First-principles data

When GaIn₅Rh₃Te(131) (space group Fmm2) is calculated with DFT-r2SCAN, the surface formation energy is 0.93 J/m².